{"compound": "CrCuS₂", "space_group": "#160", "system": "neutral hydrogen interstitial defect (Hᵢ), supercell of 28 atoms", "method": "r2SCAN meta-GGA", "largest atomic shift in the host crystal [Å]": 0.408}
{"compound": "B2GaAl2P5", "space_group": "R3m", "method": "DFT-LDA", "remark": "doubtful: it includes the strain energy of another functional's geometry", "formation enthalpy [eV per atom]": -0.3}
{"compound": "GaInO₃", "space_group": "#148", "system": "tin on the gallium site (Sn_Ga), 1 of 8 replaced", "method": "MACE-MPA-0 (machine-learned potential)", "energy of substitution [eV]": 0.7}
{"compound": "O₄Sn₃Zn", "space_group": "#25", "method": "PBE+D3(BJ)", "wavenumber of the lowest-lying optical phonon at the Brillouin zone centre (negative if imaginary) [cm^-1]": 60.67}